First-principles data

We ran DD-r²SCAN on Be on Si's site in α-quartz SiO2 [P3221] (net spin 1 μB at charge +1 and 0 μB at charge 0) (remark: the same atoms are lower as another defect; the spin is unsure; from an extrapolated curve; such barriers missed their lab check, and real ones can be far lower) and found that its classical capture barrier from the configuration-coordinate curves (hole capture at charge 0) is 0.12 eV.
We ran r2SCAN meta-GGA on an O atom (bonded to 4 In; 3.55 Å from the defect) at an O vacancy (charge 0; the missing O was bonded to 2 In and 2 Zn; nearest metals In at 1.7 Å, Zn at 1.8 Å, In at 2.4 Å, Ga at 3.0 Å and Zn at 3.5 Å) in a-InGaZnO$_4$ (remark: not checked against measurements; a learned potential made the glass; includes a lasting rearrangement of the glass; with the core hole its sign may differ) and found that its initial-state O 1s binding-energy shift (relative to its element's mean in the defect-free film) is -0.71 eV and its initial-state O 1s binding-energy shift (relative to the same atom without the defect) is -0.35 eV.